Computed values

HSE06 predicts that a neutral palladium-on-gallium antisite defect in PdGa$_4$Al (I4/mcm) (relative to the pure elements, supercell of 24 atoms) (remark: doubtful: it includes the strain energy of another functional's geometry) has a ΔE$_f$ of -0.87 eV. r²SCAN+D3(BJ)+SOC predicts that a neutral iridium vacancy defect in NbRuIr$_2$ (P4/mmm) (relative to the pure elements, supercell of 32 atoms) has a ΔE$_f$ of 3.72 eV. PBEsol gives a neutral platinum vacancy defect in MgScPtCu (F$\bar{4}$3m) (relative to the pure elements, supercell of 32 atoms) a ΔE$_f$ of 2.66 eV. PBEsol predicts that a neutral iron-on-platinum antisite defect in Fe$_2$Pt (Fd$\bar{3}$m) (24-atom supercell, Pt-rich conditions) has a ΔE$_f$ of 0.82 eV. r²SCAN+rVV10 gives a neutral hydrogen vacancy defect in HCoO$_2$ (R$\bar{3}$m) (relative to the pure elements, supercell of 64 atoms) (remark: doubtful: the cell's symmetry or starting geometry may have kept it from a lower structure) a ΔE$_f$ of 1.96 eV. r²SCAN+SOC gives a neutral gold vacancy defect (site 4 of 4) in La$_3$Au$_8$Al$_3$ (P$\bar{1}$) (relative to the pure elements, supercell of 28 atoms) (remark: doubtful: it includes the strain energy of another functional's geometry) a ΔE$_f$ of 1.44 eV. PET-OMat-S (machine-learned potential) gives a neutral hydrogen interstitial defect in Ga$_3$BNAs$_3$ (P1) (relative to the pure elements, supercell of 32 atoms) a ΔE$_f$ of -0.30 eV. BLYP predicts that a neutral aluminum vacancy defect in Pb$_2$AlTaO$_6$ (R$\bar{3}$) (relative to the pure elements, supercell of 40 atoms) (remark: doubtful: it includes the strain energy of another functional's geometry) has a ΔE$_f$ of 12.16 eV.